DFT results

LC-ωPBE run on O vacancy near the interface of monoclinic-phase HfO2(001) on an amorphous SiO2 layer, 6.0 Å into the amorphous SiO2 from interface 1, total charge 0, reaction: Si-Si + a free H atom → Si• + H-Si, or a bridge of H (remark: one path at one site in one model; not checked against measurements) finished: energy of the initial state relative to the neutral site alone and a free H atom = 0.06 eV, energy of the transition state relative to the neutral site alone and a free H atom = 0.15 eV, energy of the final state relative to the neutral site alone and a free H atom = -0.51 eV
LC-ωPBE run on an O vacancy near the interface of amorphous SiO2 on amorphous InGaZnO4 (model 2), 5.4 Å into the amorphous SiO2 from interface 1, total charge 0, reaction: Si-Si + a free H atom → Si• + H-Si, or a bridge of H (remark: one path at one site in one model; the start was held apart, and is no minimum; not checked against measurements) finished: energy of the initial state relative to the neutral site alone and a free H atom = 0.20 eV